Simulation summary

Q: What does transition-state theory on optB88-vdW//r²SCAN+rVV10 (no better than guessing on published processes) give for the initial uptake of tricarbonyl(2,3-dimethylbutadiene)ruthenium with no inhibitor on bare TiC(100) versus methylated amorphous SiO2 (a model of SiOCH), with 2.8 Si-CH3 and 1.4 OH per nm² (p_precursor = 10 Pa) (remark: r2SCAN+rVV10 missed its lab check on sticking probabilities; first steps on ideal surfaces, not a film's selectivity; one patch of a glass that a learned potential made; the limits are for a further step that takes 1 s or no time; the slab may have a lower form; this approach missed its lab check on selectivity; uptake on SiOCH may be too low; uptake on TiC(100) may be too high)?
A: The lower limit of log10 of the uptake rate on TiC(100) over that on SiOCH (250 °C) is 8.7, the lower limit of log10 of the uptake rate on TiC(100) over that on SiOCH (350 °C) is 5.3, the upper limit of log10 of the uptake rate on TiC(100) over that on SiOCH (250 °C) is 10.5 and the upper limit of log10 of the uptake rate on TiC(100) over that on SiOCH (350 °C) is 11.0.